1. RhReHf₂ (P4/mmm, #123): rSCAN (remark: doubtful) mean carrier speed at the Fermi energy 4.875 10⁵ m/s
2. Ga2GeTe (Aem2): r2SCAN atomic volume 26.6 A^3/atom
3. InScY₂N₄ (Cmmm, #65): PBEsol length of lattice vector a 6.648 angstrom, unit-cell parameter b 9.471 angstrom, cell length c 3.350 angstrom, theoretical density 6.197 g cm⁻³, average distance from each atom to its closest neighbor 2.316 angstrom
4. PtNi (R-3m), spins alternating (11-20) planes: BEEF-vdW (remark: doubtful: it includes the strain energy of another functional's geometry) ΔE relative to the ferromagnetic (FM) start 72.10 meV per Ni atom
5. Pt₃Ta (Pm3̄m, #221): LDA electronic density of states near the Fermi level (within about 0.2 eV) 1.301 states/eV per atom, mean carrier speed at the Fermi energy 2.508 10⁵ m/s, Voigt–Reuss–Hill shear modulus 89.46 GPa, E_VRH 245.1 GPa, elastic stiffness constant C11 428.5 GPa, elastic stiffness constant C12 257.4 GPa
6. BaPdSb (P63/mmc): PET-OMat-S (machine-learned potential) Voigt–Reuss–Hill shear modulus 17.56 GPa, E_VRH 47.14 GPa, elastic stiffness constant C11 88.83 GPa, elastic stiffness constant C12 61.67 GPa, elastic stiffness constant C13 27.26 GPa, elastic stiffness constant C33 61.19 GPa
7. beta-CoB₄O₇, ↑↓↑↓ spin stacking of (001) planes: MS-B86bl magnetic moment per atom 0.00 Bohr magnetons per atom
8. Ga₆Ni₅Mn (Immm, #71), +2% isotropic strain within the (001) plane: PBEsol (remark: not the ground state) length of lattice vector a 4.080 angstrom, unit-cell parameter b 6.053 angstrom, cell length c 11.88 angstrom, theoretical density 8.682 g cm⁻³, average distance from each atom to its closest neighbor 2.468 angstrom, minimum distance from Ga to its nearest neighbors 2.444 angstrom